With LAK on r²SCAN geometries, we obtain for an H atom (of a hydroxyl; nearest O at 0.976 and 1.85 Å; its O has Zn at 1.96 Å (which has 4 O), Zn at 2.00 Å (4 O), Zn at 2.21 Å (5 O)) at interstitial H (charge -1; as a hydroxyl; nearest metals Zn at 2.3 Å, Zn at 2.5 Å, Zn at 2.5 Å, Zn at 2.5 Å and In at 2.8 Å) in a-InZnO (In:Zn = 1:5) (remark: such values missed their lab check, which had only other elements; a learned potential made the glass; it may ionize in a larger cell; metals trap two of the electrons, and in HSE06 such forms are almost never as stable as charge +1; includes a lasting rearrangement of the glass) a quadrupole coupling C_Q of ²H of 0.257 MHz and a field-gradient asymmetry η of 0.06.